bare monoclinic HfO2(-111), surface Hf atom (bonded to 6 O, and to N of the adsorbate; 0.9 Å below the adsorbate-free surface's top heavy atom; one of 2 alike) beside intact adsorbed Sn(NMe2)4, coverage 0.76 per nm² by PBEsol ΔSCF on r2SCAN+rVV10 geometries (remark: its lab check passed, but had no case like this; less sure for a transition metal in a compound) -> E_B(Hf 4f7/2) − E_B(substrate Hf 4f7/2) -0.23 eV